Crystal & Symmetry & Case & Method & Cell length a [angstrom] & Unit-cell parameter c [angstrom] & Theoretical density [g/cm³] & Average nearest-neighbor distance ⟨d$_{NN}$⟩ [angstrom] & Smallest first-neighbour distance of oxygen [angstrom] & Maximum first-shell O–neighbour separation r$_{max}$ [angstrom] \\
\hline
Li$_2$MgO$_7$Sb$_2$ & I4/mmm, No. 139 & at 6 GPa & PBE & 3.892 & 17.71 & 4.875 & 2.010 & 1.921 & 2.022 \\